silicon, arsenic interstitial, charge 0, spin 1/2, about Cs symmetry, nucleus: Si with 1 As at 2.27 Å and 3 Si at 2.31 to 2.36 Å, 2.27 Å from the atom with the most spin by HSE06 (remark: the isotropic part lacks core polarization) -> smallest-magnitude principal value of the ²⁹Si hyperfine tensor 12.1 MHz, middle principal silicon-29 HFC value by magnitude 13.4 MHz, largest-magnitude principal component of A(²⁹Si) 15.2 MHz